Simulation summary

Task: estimate the r2SCAN result for Sc2GeS4 in Ima2.
Answer: ΔH_f -1.6 eV/atom